Computed values

Formula	Case	Theory	Remark	Result
3C-SiC (F-43m) with Sn on 3.12% of the Si sites (1.5×10²¹ cm⁻³)	periodic array of neutral dopants, at the undoped r2SCAN lattice, no spin-orbit coupling	HSE06 on r²SCAN geometries	not checked against measurements	host-band free-carrier count per dopant 0.00; calculated undoped host band gap 2.223 eV; calculated lowest unoccupied minus highest occupied band energy in the doped supercell over the k-point set 2.218 eV
4H-SiC (space group P6₃mc) with 1.56% of the C atoms replaced by Sn (7.6×10²⁰ cm⁻³)	dopants: neutral and periodic, site: hexagonal, neighbors: 4 Si, lattice: undoped r2SCAN, site symmetry: 3m, SOC: off	r2SCAN	not checked against measurements; another form is close in energy, and other methods may prefer it	host-band free-carrier count per dopant 0.00
SiGe (F-43m) with N on 1.56% of the Si sites (3.7×10²⁰ cm⁻³)	ordered alloy, periodic array of neutral dopants, at the undoped r2SCAN lattice, no spin-orbit coupling	TASK on r²SCAN geometries	not checked against measurements; one dopant per cell can't show mixed charge states	host-band free-carrier count per dopant 0.00
Si (Fd-3m) doped with 0.463 at.% substitutional Ge (2.3×10²⁰ cm⁻³)	periodically doped with neutral impurities, r2SCAN cell parameters from before doping, excluding SOC	TASK on r²SCAN geometries	not checked against measurements; the relaxation didn't fully converge	host-band free-carrier count per dopant 0.00
S-substituted β-Ga2O3 (C2/m, S on O sites, S/(S+O) = 5.56 at.%, 3.2×10²¹ cm⁻³)	periodic array of neutral dopants, site beside 3 Ga (1 of them tetrahedral), at the undoped r2SCAN lattice, no spin-orbit coupling	HSE06 on r²SCAN geometries	not checked against measurements	host-band free-carrier count per dopant 0.00; calculated undoped host band gap 4.151 eV; calculated lowest unoccupied minus highest occupied band energy in the doped supercell over the k-point set 3.418 eV
2H-stacked MoTe2 (P63/mmc) in which rhenium substitutes for 4.17% of the molybdenum atoms (impurity density 5.4×10²⁰ cm⁻³)	bulk layered crystal, periodic array of neutral dopants, at the undoped r2SCAN+rVV10 lattice, site symmetry mm2, no spin-orbit coupling	r²SCAN on r²SCAN+rVV10 geometries	not checked against measurements; another form is close in energy, and other methods may prefer it; one dopant per cell can't show mixed charge states	host-band free-carrier count per dopant 0.00
SnO2 (space group P42/mnm) with 3.12% of the Sn atoms replaced by Ge (8.6×10²⁰ cm⁻³)	periodically doped with neutral impurities, r2SCAN cell parameters from before doping, excluding SOC	HSE06 on r²SCAN geometries	not checked against measurements	host-band free-carrier count per dopant 0.00; calculated undoped host band gap 2.827 eV; calculated lowest unoccupied minus highest occupied band energy in the doped supercell over the k-point set 2.725 eV
SnO2 (P42/mnm) with Si on 3.12% of the Sn sites (8.6×10²⁰ cm⁻³)	periodic array of neutral dopants, at the undoped r2SCAN lattice, no spin-orbit coupling	TASK on r²SCAN geometries	not checked against measurements	host-band free-carrier count per dopant 0.00